HSE06 on r²SCAN geometries gives Li in an interstitial site at the coherent twin boundary with (111) twin plane in gallium antimonide [F-43m, No. 216] (twinned by rotation, not reflection, net charge +1) (remark: not checked against measurements) a minimum segregation energy over sites in the planar fault, for the side of the polar fault on which the defect has the lower energy, negative if bound to the fault of -0.010 eV.
PBEsol on r²SCAN geometries gives Te on Ru's site at the top of the slip by 1/3[1-100] on (0001) in Ru [P63/mmc] (remark: not checked against measurements; the reference site may not be converged) a segregation energy at the site closest to the fault plane (negative = bound) of -0.854 eV.
HSE06 on r²SCAN geometries predicts that one Al atom replacing one C atom at the (4,2)-type single Shockley SF on (0001) in silicon carbide [P6$_3$mc, No. 186] (6H polytype, Zhdanov stacking sequence running towards the silicon face, in the -1 charge state) (remark: not checked against measurements) has a dopant segregation energy at the site closest to the fault plane, taken from the side of the polar fault with the lower dopant energy, negative values meaning segregation is favored of -0.051 eV.
rev-vdW-DF2 predicts that the Si-terminated IrSi(011) surface with one Si atom at 2.7 Å depth replaced by Ta (c > a > b cell setting) (remark: this method missed its lab check on pure metals; a whole plane shifted sideways, so it may depend on the slab's size; reference state: a whole plane shifted sideways, so it may depend on the slab's size) has an energy of the impurity at this site relative to the same kind of site 4.5 Å deep (negative means more stable here) of -0.37 eV.